Calculated properties

With HSE06, we obtain for a statistically disordered mixed crystal of BiSbMgO6 in P4_2/mnm a calculated band gap bowing parameter of 1.56 eV.
With HSE06, we obtain for a statistically disordered mixed crystal of Cd0.125Zn0.875GeAs2 in I-42d a calculated band gap bowing parameter of 0.33 eV.
With HSE06, we obtain for a statistically disordered mixed crystal of PbTeSe (25.7% Se) in Fm-3m a calculated band gap bowing parameter of 0.21 eV.
With HSE06, we obtain for a statistically disordered mixed crystal of (Lu0.75Ho0.25)2Ge2O7 in P4_12_12 (remark: 4f levels left out) a calculated band gap bowing parameter of 0.01 eV.
Calculations on a statistically disordered mixed crystal of IrAs2.25Sb0.75 in Im-3 with HSE06 yield a calculated band gap bowing parameter of 1.07 eV.
With HSE06, we obtain for a statistically disordered mixed crystal of Cu2Si0.25Ge0.75Se3 in Cc a calculated band gap bowing parameter of 0.38 eV.
With HSE06, we obtain for a random alloy of Cd0.25Zn0.75GeAs2 in I-42d a calculated band gap bowing parameter of 0.25 eV.
With HSE06, we obtain for a random alloy of Pb0.933Cd0.067S in Fm-3m a calculated band gap bowing parameter of 0.44 eV.
Calculations on a statistically disordered mixed crystal of Pb0.891Mg0.109S in Fm-3m with HSE06 yield a calculated band gap bowing parameter of 2.06 eV.
With HSE06, we obtain for a statistically disordered mixed crystal of AgIn(Te0.9Se0.1)2 in I-42d a calculated band gap bowing parameter of 0.38 eV.
With HSE06, we obtain for a statistically disordered mixed crystal of (Ag0.3665Cu0.6335)2ZnSnS4 in I-42m a calculated band gap bowing parameter of 0.45 eV.
Calculations on a random alloy of Lu0.5Dy1.5O3 in Ia-3 with HSE06 (remark: 4f levels left out) yield a calculated band gap bowing parameter of 0.19 eV.
Calculations on a statistically disordered mixed crystal of AgIn(Te0.75Se0.25)2 in I-42d with HSE06 yield a calculated band gap bowing parameter of 0.36 eV.
Calculations on a random alloy of LuDyO3 in Ia-3 with HSE06 (remark: 4f levels left out) yield a calculated band gap bowing parameter of 0.12 eV.
Calculations on a statistically disordered mixed crystal of Cu0.333Ag2.667AsS4 in Pmn2_1 with HSE06 yield a calculated band gap bowing parameter of 0.23 eV.
Calculations on a statistically disordered mixed crystal of PbTeS (74.3% S) in Fm-3m with HSE06 yield a calculated band gap bowing parameter of -0.29 eV.
Calculations on a random alloy of Cd0.375Zn0.625GeAs2 in I-42d with HSE06 yield a calculated band gap bowing parameter of 0.19 eV.
With HSE06, we obtain for a statistically disordered mixed crystal of Lu0.5Tb0.5VO4 in I4_1/amd (remark: 4f levels left out) a calculated band gap bowing parameter of 0.02 eV.
Calculations on a statistically disordered mixed crystal of AgCuZnSnS4 in I-42m with HSE06 yield a calculated band gap bowing parameter of 0.49 eV.
Calculations on a statistically disordered mixed crystal of PbTeS (25.7% S) in Fm-3m with HSE06 yield a calculated band gap bowing parameter of -0.27 eV.
Calculations on a random alloy of Cu2ZnGeS2.5Se1.5 in I-42m with HSE06 yield a calculated band gap bowing parameter of 0.14 eV.
Calculations on a statistically disordered mixed crystal of PbTeSe (88.6% Se) in Fm-3m with HSE06 yield a calculated band gap bowing parameter of 0.02 eV.
Calculations on a statistically disordered mixed crystal of Cu2HgGe0.733Sn0.267S4 in I-42m with HSE06 yield a calculated band gap bowing parameter of 0.05 eV.
Calculations on a statistically disordered mixed crystal of PbSeS (75.6% S) in Fm-3m with HSE06 yield a calculated band gap bowing parameter of -0.01 eV.